First-principles data

Compound & Space group & System & Method & Remark & Result \\
\hline
bare TiN(100) & - & reaction [C5HF6O2]* + MoCl5 → Cl* + [C5HF6O2]MoCl4* at a full inhibitor layer of hexafluoroacetylacetone (enol) (bound by Hhfac → C5HO2F6* + ½ H2; 2.8 per nm²), 1.78 nm² cell, gas at 10 Pa & transition-state theory on r2SCAN+rVV10 & not checked against measurements; from a constrained structure, not a true saddle; the adsorbed precursor is ionized, so this holds only at about one per cell; the final products' energy is unknown; with estimated vibrations & log10 of net reaction events per site per second at 250 °C, disregarding competing reactions -25.5; log10 of net reaction events per site per second at 400 °C, disregarding competing reactions -20.3; log10 of net reaction events per site per second at 550 °C, disregarding competing reactions -17.0 \\
CH$_{3}$NCNCH$_{2}$* → CH$_{3}$NCN* + CH$_{2}$* on Si-terminated CoSi$_{2}$(111) & - & - & RPBE//rev-vdW-DF2 & - & activation barrier relative to the adsorbed reactant 1.05 eV \\
aqueous cleavage of the Si-N bond of Si(NH2)2-NH in the ring Si(NH2)2NH(SiH2NH)2 (a cluster model of silicon nitride) by HF with H3O⁺ & - & 3 further explicit waters, etchant at 1 mol/L, its parts already together, an alternative to the lowest path found, associative path & PBE0-D3(BJ)/SMD//B3LYP-D4 & this method missed its lab check; ωB97M-V's Si-N barriers are far below those from measured etch rates & effective activation Gibbs energy at 25 °C (maximum rise above the lowest preceding minimum, reactants included) 32.0 kJ/mol \\
gaseous ZnEt(NEtMe) & - & name: ethyl(ethylmethylamido)zinc & PBE0-D3(BJ)//ωB97X-D3(BJ) & not checked against measurements & vertical ionization energy 7.26 eV; IE_ad 7.04 eV \\
Ge & Fd$\bar{3}$m & substitutional Bi on the Ge site at the 30° Shockley partial dislocation, Burgers vector 1/6⟨112⟩, line along ⟨110⟩, glide plane (111), core structure: glide set, with its core atoms paired along the line, one defect per 16.1 Å of line & r2SCAN & - & nearest-neighbor distance of Bi in bulk, q = +1 2.7 Å; Löwdin charge of Bi in the bulk, charge state +1 0.35 e \\
β-Si$_{3}$N$_{4}$ & - & vanadium substitutional on Si, net spin 0 μB at charge +1 and 1 μB at charge 0 & DD-r2SCAN & such values missed their lab check & vertical optical emission energy, conduction band to defect, charge +1 before capture 4.75 eV; vertical optical transition energy for electron ionization at q = 0 6.26 eV; vertical transition energy for radiative hole capture, initial charge state 0 0.70 eV; vertical optical ionization energy, hole to the valence band, initial charge state +1 2.20 eV \\
the aqueous cleavage of the Si-Si bond of Si(OH)3-SiH3 (a cluster model of silicon) by water & - & 1 further explicit water, in pure water, associative path & r2SCAN-D4/SMD//B3LYP-D4 & this method missed its lab check & effective activation Gibbs energy at 25 °C (maximum rise above the lowest preceding minimum, reactants included) 107.4 kJ/mol; log10 of the reaction rate per bond in 1/s from the Eyring equation for pure water at 25 °C -6.0 \\
diamond cubic Si & - & Au in an interstitial position, charge 0, spin 1/2, about Td symmetry, nucleus: Si with 4 Si at 2.34 to 2.35 Å, 4.83 Å from the atom with the most spin, mean of 4 alike & HSE06 & this charge is never the stable one; probably depends on the cell's size; the isotropic part lacks core polarization & eigenvalue of A(²⁹Si) closest to zero -66.2 MHz; intermediate-magnitude principal value of the ²⁹Si hyperfine tensor -66.2 MHz; largest-magnitude principal value of the ²⁹Si hyperfine tensor -77.4 MHz \\
α-cristobalite SiO$_{2}$(101) surface with 4.9 single silanol groups per nm² & - & C atom (in a molecule with no bond to the surface; bonded to O and 2 C) of intact adsorbed acetone, coverage 0.61 per nm² & r2SCAN ΔSCF on r2SCAN+rVV10 geometries & not checked against measurements & initial-state part of the C 1s shift (relative to C bonded to O and 2 C in gaseous acetone) 1.39 eV \\
amorphous InGaO_x (In/Ga = 3/1) & - & H on metal at an O vacancy holding two H (charge +2) & LAK on r2SCAN geometries & such values missed their lab check, which had only other elements; a learned potential made the glass; some sites include a lasting rearrangement of the glass & unsigned quadrupolar coupling C_Q of the ²H nucleus, average of 4 sites 0.076 MHz; ²H C_Q magnitude (min. of 4 sites) 0.043 MHz; ²H C_Q magnitude (max. of 4 sites) 0.103 MHz; ²H C_Q magnitude std. dev. (1σ, 4 sites) 0.025 MHz \\
an adlayer of C6H6 on Si-terminated C49-TiSi2(021) (axes a < c < b) & - & 1.9 nm² cell & rev-vdW-DF2 & not checked against measurements & E$_{ads}$ per adsorbate at 0.5 nm⁻² (average, negative = bound) -0.49 eV; E$_{ads}$ per adsorbate at 1.1 nm⁻² (average, negative = bound) -0.49 eV; E$_{ads}$ per adsorbate at 1.6 nm⁻² (average, negative = bound) -0.50 eV; E$_{ads}$ per adsorbate at 2.1 nm⁻² (average, negative = bound) -0.49 eV \\
clean Pt(111) & - & reaction HfCl4 → HfCl3* + Cl* at a full inhibitor layer of (dimethylamino)trimethylsilane (bound by SiMe3(NMe2) → SiC5H14N* + ½ H2; 1.8 per nm²), less one molecule per cell,, 1.67 nm² cell, gas at 10 Pa & transition-state theory on rev-vdW-DF2//r2SCAN+rVV10 & not checked against measurements; an unconfirmed saddle; with estimated vibrations & activation energy for reaction out of the adsorbed state from the Arrhenius equation at 250 °C 0.46 eV; log10 of the rate constant from the adsorbed state in s⁻¹ at 250 °C 8.7; log10(k_−1/s⁻¹) for the reverse step at 250 °C 10.5; log10 of the forward turnover frequency in s⁻¹ at 250 °C, neglecting the reverse reaction 4.1 \\
CuAl2 & I4/mcm & free-standing 0.5 nm thick (100) film, 5 atomic layers, both faces Al-terminated and cut 1.09 Å above the next Al layer & r2SCAN & - & relaxed interlayer spacing d_1,2 (layers numbered from the top) 1.034 Å; relaxed interlayer spacing d_2,3 (layers numbered from the top) 1.030 Å; relaxed interlayer spacing d_3,4 (layers numbered from the top) 1.030 Å \\
bare Cu(111) & - & reaction CH3S* → CH3* + S* at a full inhibitor layer of methanethiol (bound by MeSH → CH3S* + ½ H2; 6.1 per nm²), 1.48 nm² cell & rev-vdW-DF2//r2SCAN+rVV10 & r2SCAN+rVV10 missed its lab check on layers' densities and losses & activation energy barrier 1.27 eV \\
the fcc Rh(111) / 7.1 N atoms per nm² / fcc Rh(111) junction & - & listed from the bottom up, close-packed rows parallel, the two leads twinned & PBEsol & the same calculation in r2SCAN missed its lab check; an idealized interface & minimum work of separation 2.62 J/m2 \\
a Si dangling bond (backed by two N and one O) near the interface of Si2N2O on Si(001) & - & 3.4 Å into the amorphous Si2N2O from interface 2, total charge 0, reaction: Si-H + HF → Si-F + H2 & r2SCAN & one path at one site in one model; not checked against measurements & activation energy for the reverse reaction, E$_{a}$,r 2.21 eV \\
MoOCl$_{4}$ on Cl/Mo(110) at an Cl precoverage of 8.0 atoms/nm² & - & 1.12 nm² cell & rev-vdW-DF2 & the layer rearranges into a higher form than its reference, and a lower one may exist; an adsorbed state may be short-lived & shortest Cl-Mo distance (adsorbate Cl, surface Mo) 2.49 Å; shortest O-Mo distance (adsorbate O, surface Mo) 2.15 Å; longest Mo–Cl bond in the adsorbed species 2.50 Å; internal Mo-O bond length of the adsorbate 2.02 Å \\
amorphous form of InGaZnO$_{4}$ & - & In atom (bonded to 5 O; 3.49 Å from the defect) at an O vacancy holding two H (charge +2; as one H on metal and a hydroxyl; the missing O was bonded to 3 In; nearest metals In at 2.0 Å, In at 2.1 Å, In at 2.3 Å, Zn at 3.1 Å and In at 3.2 Å) & LAK on r2SCAN geometries & such values missed their lab check, which had only other elements; a learned potential made the glass & C_Q (e²qQ/h) of ¹¹⁵In -252 MHz \\
monoclinic HfO$_{2}$ & P2$_{1}$/c & missing Hf atom, net spin 0 μB at charge -2 and 1 μB at charge -3, in a metastable form at charge -2 & HSE06 + one-dimensional multiphonon theory & one charge is never the lowest (negative U); the carrier changes its orbital on the way; one vibration describes it poorly; the host also self-traps holes; other routes probably dominate; such values missed their lab check badly, and real capture can be far faster & σ$_{p}$(T = 300 K) for direct multiphonon capture of a hole at a defect of charge -3 2.2e-16 cm²; σ$_{p}$(T = 150 K) for direct multiphonon capture of a hole at a defect of charge -3 3.9e-17 cm²; σ$_{p}$(T = 450 K) for direct multiphonon capture of a hole at a defect of charge -3 4.6e-16 cm²; hole capture coefficient C$_{p}$ at 300 K by direct multiphonon capture, initial charge state -3 1.5e-09 cm³/s; apparent activation energy E$_{σ}$ for hole capture at charge -3, from the cross-section near 300 K 0.06 eV \\
HexSH adsorbed on 4H-SiC(0001), with one OH on each top Si atom & - & coverage 0.56 per nm², intact & r2SCAN+rVV10 & an idealized termination & adsorbate charge state from Bader charge analysis (net charge, electron gain negative) 0.03 e; vacuum-level change caused by the adsorbate -0.08 eV \\
amorphous InZnO_x (In/Zn = 1/2) & - & O atom (bonded to 1 In and 3 Zn at 1.99 to 2.20 Å) (the lower in coupling of 2 such), defect-free, quenched sample 1 & HSE06 on r2SCAN geometries & such values missed their lab check; a learned potential made the glass & C_Q(¹⁷O) 2.51 MHz \\
Si2N2O & Cmc21 & C on N's site next to interstitial H, charge 0, C1 symmetry, local vibrational mode: the only one, mainly a stretch of C-H & r2SCAN & - & ν$_{anh}$(0→1) of the uncoupled mode 2858 cm-1; anharmonic v = 0 → 2 transition wavenumber 5598 cm-1; anharmonic fundamental wavenumber with deuterium substituted for hydrogen 2117 cm-1; ν(H)/ν(D) (anharmonic) 1.350; (ν$_{anh}$ − ν$_{harm}$)/ν$_{harm}$ -4.0 % \\
an NbOI2-type monolayer of NbOBr2 & - & at +4% strain along the metal-oxygen chain axis with the other axis held, in a form with no polar shift, on the polar form's lattice & HSE06 on r2SCAN+rVV10 geometries & not checked against measurements & total energy minus that of the polar form 481.74 meV per 8-atom cell \\
OH-terminated amorphous Al$_{2}$O$_{3}$ (7.2 OH nm⁻²) & - & bis(cyclopentadienyl)dihydridomolybdenum adsorbed on a full inhibitor layer of (dimethylamino)trimethylsilane (bound by SiMe3(NMe2) + H* → SiC3H9* + C2H7N; 2.7 per nm²), less one molecule per cell,, 1.11 nm² cell & HSE06-D3(BJ)//r2SCAN+rVV10 & not checked against measurements; one patch of a glass that a learned potential made; the slab has a lower form & E$_{ads}$ of the molecule (negative = bound) -1.02 eV \\